Calculated properties

Crystal & System & Functional & Remark & Δμ$_{spin}$ of the ferromagnetic slab (coated − uncoated) [μB per molecule] \\
\hline
bare Ni(111) & ordered monolayer of C6H6O (R-OH → RO* + ½ H2, R = phenyl), 3.21 molecules per nm², 1 per cell & BEEF-vdW on rev-vdW-DF2 geometries & not checked against measurements; uncertain by about 0.2 μB & -0.4 \\